First-principles data

## the gas-phase dissociative electron attachment e⁻ + MoHCl → MoH⁻ + Cl
B2GP-PLYP-D3(BJ)//ωB97X-D3(BJ) results
remark: not checked against measurements; a ground state's spin is unsure; spin-contaminated
0 K thermochemical threshold energy: 3.51 eV